First-principles data

Q: What does r2SCAN give for O vacancy decorated with 2 H atoms near the amorphous HfO2/amorphous In2O3 interface (at a depth of 2.0 Å in amorphous HfO2 from interface 1) (remark: one site in one model; includes a wider rearrangement of the stack; a lower structure may be missing; the passivant doesn't stay bonded at the defect; binding against interstitial H probably comes from the glass's unlike sites, not an attraction; not checked against measurements)?
A: The interstitial-H binding energy (positive if bound) relative to 2 separate H_i 5.4 Å into amorphous HfO2, Fermi energy at the a-In2O3 gap center is 0.59 eV.